First-principles data

rhombohedral BaEuO2 (R-3m, No. 166) / r²SCAN (remark: the magnetic order is undecided) / net spin moment: 0.00 Bohr magnetons per atom